evGW0 from r2SCAN run on rhombohedral CsK2Au3Sb2 in R-3m finished: least direct gap by evGW0 = 1.82 eV
evGW0 from r2SCAN run on perovskite yttrium scandate finished: least direct gap by evGW0 = 7.56 eV
evGW0 from r2SCAN run on Al2Se3 in Cc finished: least direct gap by evGW0 = 3.74 eV [experimental value: band gap = 3.1 eV (α, monoclinic)]